DFT results

| compound | system | method | remark | result |
|---|---|---|---|---|
| P-4m2 GaAlAs2 with 3.4×10²⁰ Se atoms/cm³ occupying 1.56% of the As positions | ordered alloy, neutral dopants in a periodic supercell, undoped r2SCAN lattice parameters, without SOC | TASK on r²SCAN geometries | not checked against measurements | electron–dopant scattering potential (rms matrix element × cell volume) for states 1.11 Å⁻¹ apart and 0.00 eV from the band edge 88 eV Å³ |
| Zn2SnO4 (P4122) with Zr on 6.25% of the Sn sites (7.7×10²⁰ cm⁻³) | periodic array of neutral dopants, at the undoped r2SCAN lattice, no spin-orbit coupling | TASK on r²SCAN geometries | not checked against measurements | electron–dopant scattering potential (rms matrix element × cell volume) for states 0.63 Å⁻¹ apart and 1.11 eV from the band edge 64 eV Å³ |
| CdTe (F-43m) with I on 3.12% of the Te sites (4.5×10²⁰ cm⁻³) | periodic array of neutral dopants, at the undoped r2SCAN+rVV10 lattice, no spin-orbit coupling | TASK on r²SCAN geometries | not checked against measurements | electron–dopant scattering potential (rms matrix element × cell volume) for states 0.48 Å⁻¹ apart and 1.21 eV from the band edge 3 eV Å³ |